First-principles data

formula, space group, case, method, result
MgCa4Te4S, "Immm, no. 71", -, PET-MAD-S 1.6 (machine-learned potential), V/N 30 Å³ per atom
Mn5VTa4, "P4/mmm, no. 123", "(001)-plane biaxial strain: +2%, cell clamped out of plane", HSE06, mean density of states in a window of roughly ±0.2 eV centred on EF 0.187 states/eV per atom; strain energy 21.07 meV/atom; direction-averaged in-plane stress σip (positive for tension) 11.73 GPa
CdRbCl2Br, "P4/mmm, no. 123", constrained to the CsCdCl2Br lattice, r2SCAN, GH 14.01 GPa; Hill Young's modulus EH 36.36 GPa; C11 54.70 GPa; C12 18.60 GPa; C13 16.89 GPa
MnScCsI6, "P312, no. 149", "(0001)-plane biaxial strain: +3%, cell clamped out of plane", HSE06, largest local magnetic moment (spin contribution) 4.532 μ_B